r²SCAN predicts that an extra Fe atom in amorphous Si3N4 (charge +2, mean over cells' lowest sites) (remark: a learned potential made the glass; the guest binds to a flaw of the glass in some cells) has a QB(Fe) of 1.26 e and a net spin moment of 4 μ_B. r²SCAN predicts that Fe migration by the interstitial mechanism in Ta (Im-3m) has a net atomic charge of Fe from Bader analysis, lowest-energy state of -1.24 e, a Fe magnetic moment in the lowest-energy configuration of 0 μ_B, a ground-state relaxation volume of 16.2 Å³ and a shortest Fe-Ta distance in the lowest-energy state of 2.18 Å.